Calculated properties

PBEsol ΔSCF on r²SCAN+rVV10 geometries predicts that a surface Ir atom (bonded to 9 Ir, and to C and Al of the adsorbate; 0.2 Å above the adsorbate-free surface's top heavy atom) beside the adsorbed product of the step AlHMe2 → AlMe2* + H* on pristine iridium (111) substrate (adsorption density 0.98 nm⁻²) (remark: its lab check passed, but had no case like this; the product may have lower forms) has a core-level Ir 4f7/2 binding energy (from the Fermi level, calibrated to one measured line) of 60.56 eV and a core-level Ir 4f7/2 binding-energy shift (relative to the substrate's own line) of -0.25 eV.